Simulation summary

According to r²SCAN+rVV10, a free-standing (-101) slab of monoclinic (P21/c) HfO2 with 8 cation layers (O adatoms bound as peroxide, 3 per 35 Å² on each surface) (remark: not checked against measurements) has a diagonal component of the surface stress tensor along the 5.18 Å cell edge (tension positive) of -0.95 N/m, a surface stress component perpendicular to the 5.18 Å axis (positive in tension) of 1.59 N/m and a magnitude of the surface shear stress along the 5.18 Å cell edge of 0.00 N/m.